Formula; Symmetry; Theory; Calculated direct band gap [eV]; Calculated E_g (with SOC) [eV]
CdCrO4; I41/a; hybrid DFT (HSE06); 2.88; 2.66